Computed values

When BaF2(110) (Fm-3m) grown on NiO(100) (Fm-3m) is calculated with r2SCAN+rVV10, the work of separation (WoS) is 0.71 J/m², the minimum atom–atom distance between film and substrate is 2.31 Å and the interface dipole potential step ΔV is -1.84 eV.
We ran r2SCAN+rVV10 with HSE06 band edges on Pnma SrCaSi(001) on R-3c GaF3(0001) and found that its VBO (SrCaSi relative to GaF3) is 7.33 eV and its CBO (SrCaSi relative to GaF3) is 0.41 eV.